| Formula | Space group | Case | Theory | Remark | Total spin magnetic moment of the cell [μ_B] |
|---|---|---|---|---|---|
| MgCo | Fd-3m | neutral magnesium vacancy defect, 24 atoms/cell | HSE06 | doubtful | 22.63 |